Q: What does DFT-PBEsol give for the (10-10) surface of Na2ThF6 [P-62m] (10.4 Å film)?
A: The surface energy γ is 0.24 J/m².

Task: estimate the DFT-PBE result for the (110) facet of YPbPSe [P4/mmm] (d_slab = 8.9 Å).
Answer: surface energy γ 0.38 J/m²

Q: What does PET-MAD-S 1.6 (machine-learned potential) give for the (11-20) facet of AuCuSn2 [P-3m1] (d_slab = 8.6 Å)?
A: The surface energy γ is 0.85 J/m².

Q: What does DFT-r2SCAN give for the (11-20) facet of PbGeCSi [P3m1] (d_slab = 7.6 Å) (remark: doubtful: it includes the strain energy of another functional's geometry)?
A: The surface energy γ is 0.84 J/m².

Q: What does rigid-ion Morse (force field) give for the (001) surface of Al2Ge2O7 [C2/c] (4.6 Å film)?
A: The surface energy γ is 2.07 J/m².

Q: What does SevenNet-l3i5 (machine-learned potential) give for the (11-20) facet of BaSrNF [R3m] (d_slab = 7.7 Å)?
A: The surface energy γ is 0.56 J/m².

Task: estimate the r2SCAN+D3(BJ) result for the (100) facet of GaAl [Aem2] (d_slab = 4.6 Å) (remark: doubtful: it includes the strain energy of another functional's geometry).
Answer: surface energy γ 0.93 J/m²

Task: estimate the PET-OMat-S (machine-learned potential) result for the (111) facet of Cu3Au-type PdCu3 (d_slab = 8.6 Å).
Answer: surface energy γ 1.38 J/m²

Task: estimate the DFT-PBEsol result for the (110) facet of barium yttrium niobate [Fm-3m] (d_slab = 6.0 Å).
Answer: surface energy γ 1.23 J/m²

Q: What does DFT-r2SCAN give for the (001) facet of Ag2CuAl2 [Immm] (d_slab = 20.4 Å) (remark: doubtful: it includes the strain energy of another functional's geometry)?
A: The surface energy γ is 1.33 J/m².

Q: What does DFT-r2SCAN give for the (11-20) facet of tungsten dinitride [P-6m2] (d_slab = 7.2 Å)?
A: The surface energy γ is 3.74 J/m².

Q: What does PBE+D3(BJ) give for the (110) facet of periclase (magnesium monoxide) (d_slab = 6.0 Å) (remark: doubtful: it includes the strain energy of another functional's geometry)?
A: The surface energy γ is 2.57 J/m².
As measured, MgO (Fm-3m) has a mean surface energy of 1 J/m² (298 K, in vacuum or inert gas).

Task: estimate the DFT-PBE result for the (11-20) facet of InBP2 [R3m] (d_slab = 3.7 Å).
Answer: surface energy γ 0.09 J/m²

Q: What does PET-OMat-S (machine-learned potential) give for the (110) facet of full-Heusler Co2MnGa (d_slab = 6.1 Å)?
A: The surface energy γ is 2.13 J/m².

Task: estimate the DFT-PBE result for the (110) facet of CsKTe3 [Cmc21] (d_slab = 20.8 Å).
Answer: surface energy γ 0.13 J/m²

Task: estimate the DFT-r2SCAN result for the (001) facet of Al4GeO8 [C2/m] (d_slab = 22.8 Å) (remark: doubtful: it includes the strain energy of another functional's geometry).
Answer: surface energy γ 1.74 J/m²